First-principles data

Task: estimate the MS0 result for ZrAuCl6 [#2].
Answer: mean density of states in a window of roughly ±0.2 eV centred on EF 0.555 states/eV per atom

Task: estimate the optB86b-vdW result for Y4NiCu3 [P4/mmm] (on the lattice of Sc4NiCu3).
Answer: mean density of states in a window of roughly ±0.2 eV centred on EF 0.629 states/eV per atom